Computed values

Within WC, PbTaSi2C2Ge2 (P2, No. 3) (remark: doubtful: it includes the strain energy of another functional's geometry) is found to have an energy of mixing ΔE_mix (reference states: PbSi3C2Ge2 and PbTa3C2Ge2, both in space group Cmm2) of 28.50 meV atom⁻¹.